perovskite sodium manganese trifluoride | HSE | maximum local magnetic moment: 4.26 Bohr magnetons | saturation magnetic polarisation Js: 0.00 T | energetic preference for ferromagnetism over the lowest-lying alternative ordering: -25 meV per magnetic atom
LiVCl3 in C2/m | r2SCAN+U+rVV10 | maximum local magnetic moment: 2.48 Bohr magnetons | saturation magnetic polarisation Js: 0.00 T | energetic preference for ferromagnetism over the lowest-lying alternative ordering: -25 meV per magnetic atom